| Crystal | Space group | System | Theory | Remark | Result | lab value |
|---|---|---|---|---|---|---|
| Zr3Se2 | I4/mmm | C substituting for Se, 10% C | vdW-DF2 | - | density of states within about 0.4 eV of the Fermi level 0.663 states/eV per atom | - |
| trigonal NbW$_{2}$MoCo$_{8}$ | P3m1, #156 | neutral Mo-on-W antisite (Mo$_{W}$) (next to 12 Co, 1 Mo and 3 W), 36-atom cell | vdW-DF2 | - | density of states within about 0.4 eV of the Fermi level 1.519 states/eV per atom | - |
| tetragonal Sr$_{2}$MgRhO$_{6}$ | I4/m, #87 | neutral vacant Sr site (Va$_{Sr}$), 30-atom cell | HSE06 hybrid DFT | not the ground state | density of states within about 0.4 eV of the Fermi level 0.098 states/eV per atom; spin polarisation near the Fermi level -99.04 %; net spin moment of the cell 11 μB; largest spin moment on one atom 1.429 μB | - |
| trigonal AuCu$_{5}$Sn$_{3}$Bi$_{3}$ | P3m1, #156 | substitutional Ni impurity at the Cu site (Ni$_{Cu}$) (site 1 of 5), 1 in 15 | AM05 | - | density of states within about 0.4 eV of the Fermi level 0.402 states/eV per atom | - |
| HfTaS2Te2 | P3m1 | neutral Te vacancy (next to 3 Ta), 24-atom cell | r2SCAN+rVV10 | - | density of states within about 0.4 eV of the Fermi level 0.331 states/eV per atom | - |
| tetragonal CaAu$_{4}$Al$_{8}$Si | P4mm, #99 | substitutional Pt impurity at the Au site (Pt$_{Au}$) (site 4 of 4), 1 in 8 | r2SCAN+SOC | - | density of states within about 0.4 eV of the Fermi level 0.272 states/eV per atom | - |
| CaAuAl | P31m | neutral Ca vacancy, 27-atom cell | DFT-LDA | - | density of states within about 0.4 eV of the Fermi level 0.524 states/eV per atom | - |
| orthorhombic BaVO$_{2}$H | Pmmm, #47 | - | r2SCAN meta-GGA | - | density of states within about 0.4 eV of the Fermi level 0.284 states/eV per atom; spin polarisation near the Fermi level 99.01 %; largest spin moment on one atom 1.816 μB | - |
| tetragonal CoNi$_{5}$S$_{8}$ | I$\bar{4}$m2, #119 | - | HSEsol | - | density of states within about 0.4 eV of the Fermi level 0.317 states/eV per atom | - |
| B2 MnPd | Pm$\bar{3}$m, #221 | - | DFT (PBEsol) | - | density of states within about 0.4 eV of the Fermi level 0.643 states/eV per atom; largest spin moment on one atom 3.845 μB | MnPd (P4/mmm): ordered moment = 4.4 μB (for Mn, neutron diffraction) |
| L12 FePd$_{3}$ | - | substitutional Ag impurity at the Pd site (Ag$_{Pd}$), 1 in 24 | HSE06 hybrid DFT | - | density of states within about 0.4 eV of the Fermi level 0.360 states/eV per atom; spin polarisation near the Fermi level -23.50 %; net spin moment of the cell 36.21 μB; largest spin moment on one atom 3.834 μB | - |
| orthorhombic PdAu$_{2}$Ag$_{5}$ | Pbam, #55 | - | DFT (PBEsol) | - | density of states within about 0.4 eV of the Fermi level 0.295 states/eV per atom | - |
| rhombohedral Pt$_{4}$Ni$_{3}$ | R3, #146 | - | r2SCAN meta-GGA | - | density of states within about 0.4 eV of the Fermi level 1.019 states/eV per atom; spin polarisation near the Fermi level -52.00 %; largest spin moment on one atom 0.989 μB | - |
| hcp Ru | P6$_{3}$/mmc, #194 | substitutional Ta (Ta$_{Ru}$), 1 in 36 | HSE06 hybrid DFT | - | density of states within about 0.4 eV of the Fermi level 0.622 states/eV per atom | - |
| tetragonal Fe$_{2}$B | I4/mcm, #140 | substitutional Pt impurity at the Fe site (Pt$_{Fe}$), 1 in 16 | HSE06 hybrid DFT | - | density of states within about 0.4 eV of the Fermi level 0.299 states/eV per atom; spin polarisation near the Fermi level -20.68 %; net spin moment of the cell 40.84 μB; largest spin moment on one atom 3.042 μB | - |
| orthorhombic Au$_{4}$In$_{3}$Sb | Pmm2, #25 | substitutional Hg impurity at the Au site (Hg$_{Au}$) (next to 2 Au, 3 In and 4 Sb), 12.5% Hg | r2SCAN+SOC | doubtful | density of states within about 0.4 eV of the Fermi level 0.364 states/eV per atom | - |
| orthorhombic ZnGaSnSb$_{3}$ | Imm2, #44 | - | HSE06 hybrid DFT | - | density of states within about 0.4 eV of the Fermi level 0.029 states/eV per atom | - |
| tetragonal Ni$_{7}$GaP$_{2}$ | I4/mmm, #139 | neutral vacant Ni site (Va$_{Ni}$) (12-fold site), 50-atom cell | DFT (PBEsol) | - | density of states within about 0.4 eV of the Fermi level 0.533 states/eV per atom | - |
| monoclinic Pd$_{6}$AuSb$_{2}$ | C2/m, #12 | neutral vacant Au site (Va$_{Au}$), 36-atom cell | HSE06 hybrid DFT | - | density of states within about 0.4 eV of the Fermi level 0.326 states/eV per atom | - |
| AlB2-type YSi$_{2}$ | - | substitutional Ca impurity at the Y site (Ca$_{Y}$), 1 in 8 | MS-B86bl | - | density of states within about 0.4 eV of the Fermi level 0.520 states/eV per atom | - |
| hexagonal NbMoN$_{2}$ | P6$_{3}$/mmc, #194 | substitutional F impurity at the N site (F$_{N}$), 25% F | TPSS | - | density of states within about 0.4 eV of the Fermi level 0.383 states/eV per atom | - |
| hexagonal HfMo$_{2}$N$_{3}$ | P6$_{3}$22, #182 | neutral O interstitial defect (O$_{i}$), 36-atom cell | DFT (PBEsol) | - | density of states within about 0.4 eV of the Fermi level 0.353 states/eV per atom | - |
| rhombohedral TaRe$_{3}$S$_{4}$Te$_{4}$ | R3m, #160 | substitutional Sb impurity at the Te site (Sb$_{Te}$) (next to 3 Re), 1 in 16 | DFT (PBEsol) | - | density of states within about 0.4 eV of the Fermi level 0.429 states/eV per atom | - |
| cubic Nb$_{15}$In | Pm$\bar{3}$m, #221 | neutral O interstitial defect (O$_{i}$), 32-atom cell | HSE06 hybrid DFT | - | density of states within about 0.4 eV of the Fermi level 0.816 states/eV per atom | - |